We ran AM05 on the (11-20) facet of Cd₂ZnS₂Se (P3m1) (4.1 Å film) and found that its electron affinity is 3.3 eV.
We ran DFT (PBE) on a (010) film of ruthenium telluride (RuTe₂) (about 13 Å thick, with Se for the outermost Te) and found that its electron affinity is 4.6 eV.
We ran DFT (PBE) on a neutral Pt vacancy defect (Vac(Pt)) in a sheet of platinum selenide (PtSe₂) (36-atom cell) and found that its electron affinity is 4.7 eV.
When a sheet of BiSbS3 (R3m) (3 layers) is calculated with r2SCAN+D3(BJ) (remark: doubtful), the electron affinity is 5.1 eV.
We ran DFT (PBEsol) on a sheet of Ga₈TeSe₃S₄ (remark: doubtful) and found that its electron affinity is 3.9 eV.
When the (010) facet of indium aluminum phosphide (In₃AlP₄) (Cm) (4.1 Å film) is calculated with DFT (PBE), the electron affinity is 3.6 eV.
We ran r2SCAN+D3(BJ) on a sheet of gallium sulfide (GaS) (P-6m2) (2 layers) and found that its electron affinity is 3.7 eV.
We ran r2SCAN meta-GGA on Zn on the In site (Zn(In)) in a sheet of indium gallium selenide (InGa₃Se₄) (1 in 4) (remark: doubtful) and found that its electron affinity is 5.4 eV.
When the (11-20) facet of MgSnSSe (R3m) (7.8 Å film) is calculated with DFT-LDA, the electron affinity is 3.7 eV.
As measured, PbTe (cubic, Fm-3m) has an electron affinity of 4.6 eV (298 K). When the (001) surface of rock-salt PbTe (Fm-3m) (16.4 Å film) is calculated with HSE06@PBE, the electron affinity is 3.6 eV.
When a (10-11) film of sodium niobium oxide (NaNbO₃) (about 9 Å thick, with S for the outermost O) is calculated with DFT (PBE), the electron affinity is 3.6 eV.
We ran SCAN on the (110) facet of c-Si (3.8 Å film, hydrogen-capped) and found that its electron affinity is 2.9 eV.
When a sheet of platinum sulfide (PtS₂) (P-3m1) (3 layers) is calculated with HSE06 hybrid DFT, the electron affinity is 4.8 eV.
As measured, CdTe (cubic, F-43m) has an electron affinity of 4.28 eV. We ran revPBE+D3(BJ) on the (11-20) facet of wurtzite CdTe (6.9 Å film) and found that its electron affinity is 3.2 eV.
We ran DFT (PBE) on a neutral S vacancy defect (Vac(S)) in a sheet of molybdenum sulfide (MoS₂) (36-atom cell) and found that its electron affinity is 4.7 eV.
We ran DFT (PBEsol) on the (11-20) surface of InAlAsSb (R3m) (8.6 Å film) and found that its electron affinity is 4.1 eV.
We ran PBEsol+D3 on the (11-20) facet of indium gallium antimonide (InGaSb₂) (P3m1) (4.5 Å film) and found that its electron affinity is 3.8 eV.
When the (110) facet of beta-Zn₂V₂O₇ (C2/m) (15.1 Å film) is calculated with HSE06 hybrid DFT, the electron affinity is 4.9 eV.
We ran HSE06@PBE on the (11-20) facet of cadmium zinc sulfide (CdZnS₂) (R3m) (11.8 Å film) and found that its electron affinity is 3.9 eV.
We ran DFT-LDA on the (11-20) facet of CuPt-ordered Ga₂PAs (3.9 Å film) and found that its electron affinity is 4.0 eV.
When the (100) facet of B₃NP₂ (Imm2) (9.0 Å film) is calculated with revPBE, the electron affinity is 4.5 eV.
We ran HSE06 hybrid DFT on the (110) surface of Pb4CdTe5 (I4/m) (14.2 Å film) and found that its electron affinity is 3.6 eV.
We ran PBE+D3(BJ) on a sheet of W₂S₃Te (Pmn2₁) (2 layers) (remark: doubtful) and found that its electron affinity is 3.2 eV.
When a sheet of HfPtSSe₃ (Cm) (1 layer) is calculated with PBE+D3(BJ) (remark: doubtful), the electron affinity is 4.8 eV.
When the (11-20) facet of cadmium zinc telluride (Cd₂ZnTe₃) (P3m1) (6.9 Å film) is calculated with DFT-LDA, the electron affinity is 4.0 eV.
We ran rev-vdW-DF2 on a sheet of lead tin sulfide (PbSnS₂) (P2₁/m) (3 layers) (remark: doubtful) and found that its electron affinity is 3.8 eV.
We ran DFT-LDA on the (10-10) facet of wurtzite MgTe (P6₃mc) (16.0 Å film) and found that its electron affinity is 3.8 eV.
As measured, TiO2 (phase not stated) has an electron affinity of 3.9 eV. When the (100) surface of TiO2(B) (C2/m) (17.6 Å film) is calculated with WC, the electron affinity is 4.8 eV.
We ran r2SCAN meta-GGA on the (11-20) surface of InGaNSb (P3m1) (7.8 Å film) and found that its electron affinity is 4.4 eV.
When the (11-20) facet of lead tin oxide (PbSnO₂) (R3m) (3.8 Å film) is calculated with HSE06@PBE, the electron affinity is 2.3 eV.
When the (001) facet of barium titanium oxide (Ba₂TiO₄) (I4/mmm) (20.2 Å film) is calculated with DFT (PBE), the electron affinity is 1.4 eV.
We ran DFT-LDA on a sheet of WSTe (R3m) (1 layer) (remark: doubtful) and found that its electron affinity is 4.7 eV.